* In3SiF7 [Cm], electrons: r2SCAN with spin–orbit coupling Seebeck coefficient at 600 K (doping 1e+18 per cm³) -612 μV/K, Seebeck coefficient at 600 K (doping 1e+19 per cm³) -414 μV/K, Seebeck coefficient at 600 K (doping 1e+20 per cm³) -221 μV/K, Seebeck coefficient at 600 K (doping 1e+21 per cm³) -72 μV/K